First-principles data

- Ti2V3CN4 [P-6m2, no. 187]: GGA-PBEsol (remark: without LO-TO splitting) highest optical phonon frequency at Γ 687 cm-1
- ordered Hf0.25Zr0.75N [Pm-3m, no. 221]: GGA-PBEsol (remark: without LO-TO splitting) highest optical phonon frequency at Γ 509 cm-1
- Mg4Sc3Ag [Im-3m]: r2SCAN meta-GGA density 3.189 g/cm³, mean nearest-neighbour distance 3.063 Å, lattice constant a 7.074 Å, average bond length from Sc to its 8 closest atoms 3.063 Å, average bond length from Ag to its 8 closest atoms 3.063 Å
- GaPO2S2 [P1, no. 1]: HSE06 hybrid DFT theoretical lowest direct bandgap 4.753 eV